Calculated properties

Within r²SCAN, Mg2ZrO4 [#13] is found to have a theoretical density of 4.47 g/cm³, a formation energy ΔEcp relative to the most competing phases of 38 meV/atom and a crystal binding energy relative to isolated atoms of 6.19 eV/atom. Within r²SCAN+rVV10, LaGa2P3 [#156] is found to have a theoretical density of 4.55 g/cm³, a formation energy ΔEcp relative to the most competing phases of 82 meV/atom, a crystal binding energy relative to isolated atoms of 4.36 eV/atom and a DOS at EF of 0.07 per eV per atom. Rh2O3(II)-type Fe2O3 was studied in r²SCAN+U, where its theoretical density equals 5.38 g/cm³ and its formation energy ΔEcp relative to the most competing phases equals 58 meV/atom. Measurements on Fe2O3 (hematite, R-3c) find a density of 5200 kg/m³ (293 K). Within r²SCAN+U, NbV2O6 [#29] is found to have a theoretical density of 5.09 g/cm³ and a formation energy ΔEcp relative to the most competing phases of 4 meV/atom.